As2 Fe1 O6 Sr2 (space group No. 12) was studied in r²SCAN+U, where its effective density of states for holes at T = 300 K equals 9.7e+20 per cm³, its spacing between the uppermost valence band and the next one of like spin equals 0.59 eV and its E$_{VBM}$ − E$_{VBM}$(opposite spin) equals 0.38 eV.